Li17N6H (P31m, #157) / HSE06 / theoretical smallest direct gap 2.65 eV / theoretical density 1.66 g cm⁻³ / energy relative to competing phases 13 meV atom⁻¹